Simulation summary

Task: estimate the rev-vdW-DF2 result for the reaction Cu(cyclo[CCHCHCHCH])* → Cu* + cyclo[CCHCHCHCH]* on Cu(111).
Answer: Cu-C bond length in the transition state (breaking bond) 3.00 Å, ν_imag of the transition state (magnitude, slab frozen) 27 cm-1, transition-state net Bader charge of the adsorbate -0.56 e and zero-point energy correction to the forward activation energy -0.02 eV

Q: What does rev-vdW-DF2 give for the reaction Cu(hfac)(cod)* → Cu(hfac)* + cod* on Al-terminated θ-CuAl2(001) precovered with 3.8 CH3 per nm² (1.83 nm² cell, cod: 1,5-cyclooctadiene, hfac: hexafluoroacetylacetonate) (remark: the saddle has no imaginary mode on a rigid slab; the surface itself rearranges; the search may have missed a lower arrangement of the layer; further bonds break past the saddle)?
A: The Cu-C bond length in the transition state (breaking bond) is 4.13 Å, the transition-state net Bader charge of the adsorbate is -2.77 e and the zero-point energy correction to the forward activation energy is -0.04 eV.